Task: estimate the DFT (LDA) result for a (110) slab of HfIrSn (about 9 Å thick, with platinum in place of the outermost iridium).
Answer: work function 4.61 eV

Task: estimate the DFT-HSE06 result for the (110) surface of BaYPt2 in P4/mmm (5.0 Å film).
Answer: work function 2.45 eV

Q: What does vdW-DF2 give for a (110)-oriented surface of tetragonal AlMg3Sc4 in P4/mmm (slab thickness = 12.3 Å)?
A: The work function is 4.00 eV.

Task: estimate the r2SCAN+SOC result for the (001) surface of AuZn in P213 (7.5 Å film).
Answer: work function 4.71 eV